According to r2SCAN, half-Heusler HfRhSb has a lowest optical phonon at the zone centre (negative if imaginary) of 160.7 cm⁻¹, a mean electronic relative permittivity of 14.60, a long-wavelength refractive index (mean over directions) of 3.821 and a birefringence (extraordinary less ordinary index) of 0.000. At the rev-vdW-DF2 level, ordered TiSSe0.5Te0.5 (P3m1) (on the lattice of Hf2S2SeTe) shows a theoretical band gap of 0.00 eV. At the r2SCAN level, Br6PbRbSb (P312) (remark: doubtful) shows a hole mass (harmonic mean over directions) of 3.107 m_e. According to rVV10, GaAlS3 (Cmc21) has a shear modulus (Hill average) of 23.47 GPa, a Young's modulus (Hill average) of 60.02 GPa and a Poisson's ratio (Hill average) of 0.279. According to r2SCAN, ZnSnSeO6 (P312) has a lowest optical phonon at the zone centre (negative if imaginary) of 113.5 cm⁻¹, a mean electronic relative permittivity of 4.175 and a long-wavelength refractive index (mean over directions) of 2.043. According to SCAN+rVV10, Cd2In2O5 (R3m) (remark: doubtful: it includes the strain energy of another functional's geometry) has a formation energy of -1.54 eV per atom. At the PBEsol level, CsSr2Nb3O10 (P4/mmm) shows a formation energy of -2.88 eV per atom. At the PBEsol level, CaInScSe3 (Cmcm) shows a hole mass (harmonic mean over directions) of 0.673 m_e. According to CAM-B3LYP, FH2MgRb (P4/mmm) has a theoretical band gap of 6.90 eV. According to optB86b-vdW, BeCd2O3 (Imm2) (remark: doubtful) has a hole mass (harmonic mean over directions) of 0.356 m_e. According to mTASK, MgO3V (Cmcm) has a largest spin moment on one atom of 1.141 μB. At the HSE06 level, CdP2Sr2 (Cmc21) shows a lowest optical phonon at the zone centre (negative if imaginary) of 74.20 cm⁻¹. At the LDA level, InLiPd2 (Fm-3m) shows a volume of 14.7 Å³ per atom. At the RPA@r2SCAN level, Pd3Ga2 (I4/mmm) shows a formation energy of -0.63 eV per atom. According to r2SCAN, chalcopyrite copper indium sulfide (I-42d) has a shear modulus (Hill average) of 27.22 GPa, a Young's modulus (Hill average) of 72.70 GPa, an elastic constant C11 of 93.55 GPa, an elastic constant C12 of 61.84 GPa and an elastic constant C13 of 63.53 GPa. At the HSE06 level, Ga3Ge2O14Pb3Sb (P321) shows a lowest optical phonon at the zone centre (negative if imaginary) of -36.84 cm⁻¹. According to PBEsol, Mn3Pb (P63/mmc) (remark: without LO-TO splitting) has a highest zone-center phonon frequency of 254 cm⁻¹. At the PBEsol level, C2PSiZr4 (P-6m2) (remark: without LO-TO splitting) shows a highest zone-center phonon frequency of 536 cm⁻¹. According to SevenNet-l3i5 (machine-learned potential), MgNi2Zr (Amm2) has a shear modulus (Hill average) of 29.88 GPa, a Young's modulus (Hill average) of 81.83 GPa, a Poisson's ratio (Hill average) of 0.369, a longitudinal speed of sound in a polycrystal of 4.897 km/s, a transverse speed of sound in a polycrystal of 2.228 km/s and an elastic Debye temperature of 296.3 K. According to PET-OMAD-S (machine-learned potential), Zr2TiRh9 (P-3m1) (remark: without LO-TO splitting) has a highest zone-center phonon frequency of 229 cm⁻¹. At the MACE-MPA-0+D3(BJ) (machine-learned potential) level, AlF6Rh (R-3) (+1.5% uniaxial strain along [1-100]) shows a volume of 11.6 Å³ per atom. According to r2SCAN+D3(BJ)-ATM, BiIn5Sb2SnTe (P1) has a volume of 35.9 Å³ per atom. At the PET-OMat-S (machine-learned potential) level, Sr4P2BrI (R-3m) shows a volume of 33.8 Å³ per atom. At the rev-vdW-DF2 level, AlAuCaIn (Cmc21) (remark: doubtful: it includes the strain energy of another functional's geometry) shows a formation energy of -0.57 eV per atom. At the r2SCAN level, ordered Sn0.25Ge0.5Si0.25O2 (Immm) shows a mean electron effective mass of 0.28 electron masses. At the r2SCAN+D4 level, AgAl4Au4Sr2Zn (C2/m) (at 1 GPa) shows a density of states within about 0.4 eV of the Fermi level of 0.300 states/eV per atom. At the revPBE0 level, ordered BaS0.5Se0.5 (R-3m) (on the lattice of Pb2SSe) shows a theoretical band gap of 3.23 eV. At the r2SCAN level, Cu3P (P6322) (remark: without LO-TO splitting) shows a highest zone-center phonon frequency of 353 cm⁻¹. At the PBEsol level, LiAgCaPbBr6 (R3) shows a formation energy of -1.36 eV per atom. According to r2SCAN, Rb2K2BeAsP (R3m) (-3% uniaxial strain along [11-20]) has a theoretical band gap of 1.22 eV. At the PET-OMat-S (machine-learned potential) level, ordered Cs0.75Rb0.25Cl (Cmmm) shows a volume of 42.7 Å³ per atom. At the HSE06 level, BaCsF3 (R3c) shows a theoretical smallest direct gap of 7.653 eV.